DFT results

According to HSE12s, TaTi2SiC4 (space group No. 156) (at 4.5 GPa) has a near-Fermi-level density of states (DOS, window half-width ≈ 0.2 eV) of 0.364 states/eV per atom.